H-terminated Ge(100)-(2×1) (one H per dimer atom), band of the Ge-N stretch of N bonded to two C and Ge (mixed with the symmetric N-C stretch of CH3 bonded to N; one mode per cell) at the reacting site after the step Ge-H* + SiMe3(NMe2) → Ge-NMe2* + SiHMe3, 1.3 nm² cell by GGA-PBEsol (remark: not checked against measurements; the product may have lower forms; rough, from few k-points) -> IR intensity per cell summed over both in-plane directions 17 km/mol
hydroxylated monoclinic HfO2(-111) slab carrying 2.3 bridging and 2.3 terminal OH groups per square nanometer, band of the bend of OH bonded to two Hf (the lower in wavenumber of 2 such; 2 modes per cell) at the reacting site before the step O-H* + MoOCl4 → O-MoOCl3* + HCl, 1.3 nm² cell by GGA-PBEsol (remark: not checked against measurements; other bonds also changed, which the equation doesn't show) -> infrared intensity per cell for polarization perpendicular to the surface 43 km/mol
α-cristobalite SiO2(101) surface with 4.9 single silanol groups per nm², band of the Si-O stretch of OH bonded to Si (mixed with the bend of OH bonded to Si; motion of the slab's own bonds; the higher in wavenumber of 2 such; one mode per cell) at the reacting site before the step O-SiMe3* + SiH(NMe2)3 → O-SiH(NMe2)2* + SiMe3(NMe2) (earlier: SiMe3(NMe2) binds at O-H and loses NMe2 as HNMe2), 1.6 nm² cell by rev-vdW-DF2 (remark: not checked against measurements) -> infrared intensity per cell for polarization perpendicular to the surface 0.5 km/mol
OH-terminated amorphous InGaZnO4 (6.9 OH nm⁻²), band of the rock of CH3 bonded to Si (the 3rd highest in wavenumber of 3 such; one mode per cell) at the reacting site after the step O-H* + SiMe3(NMe2) → O-SiMe3* + HNMe2, 1.2 nm² cell by r2SCAN+rVV10 (remark: not checked against measurements; one small patch, and a learned potential made the glass; the product may have lower forms) -> infrared intensity per cell for polarization perpendicular to the surface 0.0 km/mol
bare Mo(110), band of the C-H stretch of CH bonded to two C and Co (the lower in wavenumber of 2 such; 2 modes per cell) at the reacting site after the step CoCp(CO)2 → Co(C5H5)(CO)* + CO*, 1.1 nm² cell by r2SCAN+rVV10 (remark: not checked against measurements; the product may have lower forms) -> infrared intensity per cell for polarization perpendicular to the surface 0.0 km/mol
β-Si3N4(0001) with NH2 and NH coverages of 6.0 and 6.0 nm⁻², band of the antisymmetric N-H stretch of weakly hydrogen-bonded NH2 bonded to Hf and Si (the higher in wavenumber of 2 such; one mode per cell) at the reacting site after the step N-H* + N-Hf(NH2)3* → (N)2Hf(NH2)2* + NH3 (earlier: HfCl4 binds at N-H and loses Cl as HCl, then NH3 replaces the grafted group's Cl with NH2, releasing HCl (three times)), 1.5 nm² cell by GGA-PBEsol (remark: not checked against measurements; the product may have lower forms; rough, from few k-points) -> IR intensity per cell summed over both in-plane directions 42 km/mol
(001) facet of monoclinic ZrO2 hydroxylated to 7.5 bridging OH sites per nm², band of the Zr-O stretch of OH bonded to two Zr (mixed with the bend of OH bonded to two Zr; one mode per cell) at the reacting site after the step O-H* + MoO2Cl2 → O-MoO2Cl* + HCl, 1.1 nm² cell by r2SCAN+rVV10 (remark: not checked against measurements; the product may have lower forms; less sure, as it couples to atoms that were held) -> infrared intensity per cell for polarization perpendicular to the surface 0.4 km/mol
(2×1) phase of H-covered Si(001), band of the rock of SiH2 bonded to two Si (one mode per cell) at the reacting site before the step H* + H* → H2(g) (with one atom from each of two neighbouring top atoms that aren't dimerised (SiH-H and SiH-H); each site atom also has an outer H), 2.4 nm² cell by GGA-PBEsol (remark: not checked against measurements; less sure, as it couples to atoms that were held; rough, from few k-points) -> IR intensity per cell summed over both in-plane directions 18 km/mol
(OH + H)/AlN(10-10) at full coverage (one OH atop each surface Al, one H atop each surface N), band of the bend of OH bonded to Al (mixed with the Al-O stretch of OH bonded to Al; 4 modes per cell) at the reacting site before the step O-H* + HfCl4 → O-HfCl3* + HCl, 0.9 nm² cell by GGA-PBEsol (remark: not checked against measurements) -> infrared intensity per cell for polarization perpendicular to the surface 86 km/mol
hydroxyl-covered (0001) facet of hexagonal-phase La2O3 (10.0 OH/nm²), band of the bend of OH bonded to three La (the 2nd highest in wavenumber of 3 such; one mode per cell) at the reacting site before the step O-HfCl3* + H2O → O-HfCl2(OH)* + HCl (earlier: HfCl4 binds at O-H and loses Cl as HCl), 1.2 nm² cell by rev-vdW-DF2 (remark: not checked against measurements; one of several forms of this termination; less sure, as it couples to atoms that were held) -> infrared intensity per cell for polarization perpendicular to the surface 23 km/mol
adsorbate-free Cu(110), band of the symmetric Cu-N stretch of N bonded to two C and two Cu (mixed with the motion of the slab's own bonds; one mode per cell) at the reacting site after the step SiMe3(NMe2) → SiMe3* + NMe2*, 1.1 nm² cell by r2SCAN+rVV10 (remark: not checked against measurements; the product may have lower forms) -> infrared intensity per cell for polarization perpendicular to the surface 0.6 km/mol
hydroxylated α-Al2O3(0001), with 15.3 bridging OH per nm², band of the bend of OH bonded to two Al (mixed with the bend of OH bonded to two Al and Ru; the lower in wavenumber of 2 such; one mode per cell) at the reacting site after the step O-H* + Ru(EtCp)2 → O-Ru(EtCp)* + EtCpH, 1.4 nm² cell by GGA-PBEsol (remark: not checked against measurements; the product may have lower forms; less sure, as it couples to atoms that were held; rough, from few k-points) -> IR intensity per cell summed over both in-plane directions 66 km/mol
adsorbate-free Rh(111), band of the antisymmetric C-H stretch of CH3 bonded to N (2 modes per cell) at the reacting site after the step SiMe3(NMe2) → SiMe3* + NMe2*, 1.0 nm² cell by r2SCAN+rVV10 (remark: not checked against measurements; the product may have lower forms) -> infrared intensity per cell for polarization perpendicular to the surface 0.6 km/mol
Ru(0001) surface with a (2×2) overlayer of O in hcp hollows at 0.25 ML coverage, band of the skeletal bend at C bonded to three C and Pt (mixed with the skeletal bend at CH bonded to two C and Pt; the higher in wavenumber of 2 such; one mode per cell) at the reacting site after the step Pt(MeCp)Me3 → Pt(MeCp)Me2* + Me*, 1.0 nm² cell by GGA-PBEsol (remark: not checked against measurements; the product may have lower forms) -> infrared intensity per cell for polarization perpendicular to the surface 1.4 km/mol